According to r2SCAN, hexagonal strontium tin tungsten oxide (Sr2SnWO6) (P6_3/mcm, #193) has a cell volume per atom of 19.5 A^3/atom.

According to r2SCAN, monoclinic cerium iron aluminum silicide (CeFeAl3Si) (P2_1/m, #11) has a bulk modulus B of 83 GPa.